Simulation summary

Q: What does transition-state theory on optB88-vdW//r²SCAN+rVV10 give for the reaction HfCp(OMe)3 → Hf(OMe)3* + C5H5* (HfCp(OMe)3 = (cyclopentadienyl)trimethoxohafnium) on pristine W(110) (1.13 nm² cell, gas at 10 Pa) (remark: r2SCAN+rVV10 missed its lab check on sticking probabilities; the product can fall back, so it assumes a further step that takes 1 s; with estimated vibrations)?
A: The lg(r_net / s⁻¹) per site, competing pathways excluded, T = 150 °C is -3.6, the lg(r_net / s⁻¹) per site, competing pathways excluded, T = 250 °C is -0.5, the lg(r_net / s⁻¹) per site, competing pathways excluded, T = 350 °C is 0.3 and the lg(r_net / s⁻¹) per site, competing pathways excluded, T = 450 °C is 0.3.

Task: estimate the transition-state theory on r²SCAN+rVV10 result for the reaction O-H* + MoCl5 → O-MoCl4* + HCl at a full inhibitor layer of butylphosphonic acid (bound by BuPO3H2 + OH* → PC4H10O3* + H2O; 5.4 per nm²) on amorphous Al2O3 film surface with an areal OH density of 7.2/nm² (1.11 nm² cell, gas at 10 Pa) (remark: not checked against measurements; from a constrained structure, not a true saddle; one patch of a glass that a learned potential made; the final products' energy is unknown; the reference layer relaxed to a lower form; the slab has a lower form; with estimated vibrations).
Answer: lg(r_net / s⁻¹) per site, competing pathways excluded, T = 250 °C -88.9, lg(r_net / s⁻¹) per site, competing pathways excluded, T = 400 °C -69.6 and lg(r_net / s⁻¹) per site, competing pathways excluded, T = 550 °C -57.4

Q: What does transition-state theory on optB88-vdW//r²SCAN+rVV10 give for the reaction MoCl5 → MoCl4* + Cl* at a full inhibitor layer of benzenethiol (bound by PhSH → C6H5* + S* + ½ H2; 2.0 per nm²), less one molecule per cell, on pristine Mo(110) (1.54 nm² cell, gas at 10 Pa) (remark: not checked against measurements; from a constrained structure, not a true saddle; other bonds change too; the product can fall back, so it assumes a further step that takes 1 s; with estimated vibrations)?
A: The lg(r_net / s⁻¹) per site, competing pathways excluded, T = 250 °C is 3.1, the lg(r_net / s⁻¹) per site, competing pathways excluded, T = 400 °C is 2.5 and the lg(r_net / s⁻¹) per site, competing pathways excluded, T = 550 °C is 2.0.

Q: What does transition-state theory on rev-vdW-DF2//r²SCAN+rVV10 give for the reaction AlMe3 → C3H8Al* + H* (by C-H scission, with the H going to the surface's N; AlMe3 = trimethylaluminium) on clean (100) surface of TiN (1.16 nm² cell, gas at 10 Pa) (remark: this method missed its lab check on sticking probabilities; the product can fall back, so it assumes a further step that takes 1 s; the product is barely a minimum; with estimated vibrations)?
A: The lg(r_net / s⁻¹) per site, competing pathways excluded, T = 150 °C is -16.5, the lg(r_net / s⁻¹) per site, competing pathways excluded, T = 250 °C is -13.5, the lg(r_net / s⁻¹) per site, competing pathways excluded, T = 350 °C is -12.6 and the lg(r_net / s⁻¹) per site, competing pathways excluded, T = 450 °C is -13.0.

Q: What does transition-state theory on HSE06-D3(BJ)//r²SCAN+rVV10 give for the reaction O-H* + Ru(dmbd)(CO)3 → O-Ru(CO)3(dmbd·H)* (Ru(dmbd)(CO)3 = tricarbonyl(2,3-dimethylbutadiene)ruthenium) on amorphous HfO2 film surface with an areal OH density of 6.7/nm² (1.19 nm² cell, gas at 10 Pa) (remark: r2SCAN+rVV10 missed its lab check on sticking probabilities; a lower path may exist; one patch of a glass that a learned potential made; the product can fall back, so it assumes a further step that takes 1 s; with estimated vibrations)?
A: The lg(r_net / s⁻¹) per site, competing pathways excluded, T = 150 °C is -13.0, the lg(r_net / s⁻¹) per site, competing pathways excluded, T = 250 °C is -12.9, the lg(r_net / s⁻¹) per site, competing pathways excluded, T = 350 °C is -13.1 and the lg(r_net / s⁻¹) per site, competing pathways excluded, T = 450 °C is -13.3.

Task: estimate the transition-state theory on HSE06-D3(BJ)//r²SCAN+rVV10 result for the reaction O-H* + PCl3 → O-PCl2* + HCl on amorphous Si2N2O substrate exposing 1.7 NH2, 3.4 OH and 3.4 NH sites per square nanometer (1.18 nm² cell, gas at 10 Pa) (remark: r2SCAN+rVV10 missed its lab check on sticking probabilities; its edge-sharing tetrahedra may be unusually reactive; one patch of a glass that a learned potential made; the adsorbed by-product has given its proton to another atom; the slab has a lower form; with estimated vibrations).
Answer: lg(r_net / s⁻¹) per site, competing pathways excluded, T = 150 °C -7.3, lg(r_net / s⁻¹) per site, competing pathways excluded, T = 250 °C -6.1, lg(r_net / s⁻¹) per site, competing pathways excluded, T = 350 °C -5.3 and lg(r_net / s⁻¹) per site, competing pathways excluded, T = 450 °C -4.7

Q: What does transition-state theory on optB88-vdW//r²SCAN+rVV10 give for the reaction Mo(CO)6 → Mo(CO)5* + CO at a full inhibitor layer of butyl(dimethylamino)dimethylsilane (bound by SiMe2(nBu)(NMe2) + H* → SiC6H15* + C2H7N; 2.1 per nm²), less one molecule per cell, on amorphous SiO2 with 4.1 OH per nm² (1.45 nm² cell, gas at 10 Pa) (remark: not checked against measurements; one patch of a glass that a learned potential made; the slab has a lower form; with estimated vibrations)?
A: The lg(r_net / s⁻¹) per site, competing pathways excluded, T = 150 °C is -7.6, the lg(r_net / s⁻¹) per site, competing pathways excluded, T = 250 °C is -6.2 and the lg(r_net / s⁻¹) per site, competing pathways excluded, T = 350 °C is -5.2.

Task: estimate the transition-state theory on optB88-vdW//r²SCAN+rVV10 result for the reaction C2H3O2* → CH3* + CO2 at a full inhibitor layer of acetic acid (bound by AcOH → C2H3O2* + ½ H2; 7.6 per nm²) on pristine Ru(0001) (1.57 nm² cell) (remark: r2SCAN+rVV10 missed its lab check on layers' densities and losses; faster ways of decomposing weren't searched; other bonds change too; with estimated vibrations).
Answer: lg(r_net / s⁻¹) per site, competing pathways excluded, T = 150 °C -24.9, lg(r_net / s⁻¹) per site, competing pathways excluded, T = 250 °C -17.6, lg(r_net / s⁻¹) per site, competing pathways excluded, T = 350 °C -12.7 and lg(r_net / s⁻¹) per site, competing pathways excluded, T = 450 °C -9.1